DFT results

[Ce(C10H12N2O8)(H2O)2] in aqueous solution (distorted dodecahedral, singlet, ligand bound by 2 amine N and 4 carboxyl O; ligand, in any protonation state: ethylenediaminetetraacetate) was studied in ωB97M-V/SMD//B3LYP-D4 with no outer waters, where its intrinsic atomic orbital charge on Ce equals 1.34 e, its intrinsic atomic orbital charge on the ethylenediaminetetraacetate ligand equals -1.75 e, its mean intrinsic atomic orbital charge per water ligand equals 0.20 e and its intrinsic atomic orbital charge on the most positive H equals 0.435 e.
[Ce(C3H2O4)(OH)(H2O)4]+ in aqueous media (distorted pentagonal bipyramidal, singlet, ligand bound by 2 carboxyl O; ligand, in any protonation state: malonate) was studied in ωB97M-V/SMD//B3LYP-D4 with no outer waters, where its intrinsic atomic orbital charge on Ce equals 1.47 e, its intrinsic atomic orbital charge on the malonate ligand equals -1.08 e, its intrinsic atomic orbital charge on the hydroxide ligand equals -0.21 e, its mean intrinsic atomic orbital charge per water ligand equals 0.21 e and its intrinsic atomic orbital charge on the most positive H equals 0.437 e.
Within ωB97M-V/SMD//B3LYP-D4 with no outer waters, the [Ce(C6H12NO4)(H2O)4]²⁺ complex in water (distorted dodecahedral, doublet, ligand bound by 2 alcohol OH, 1 amine N and 1 carboxyl O, protonated at coordinated alcohol O ×2; ligand, in any protonation state: bicinate) is found to have an intrinsic atomic orbital charge on Ce of 1.50 e, an intrinsic atomic orbital charge on the bicinate ligand of -0.17 e, a mean intrinsic atomic orbital charge per water ligand of 0.17 e, an intrinsic atomic orbital charge on the most positive H of 0.431 e and a spin population on Ce of 1.01.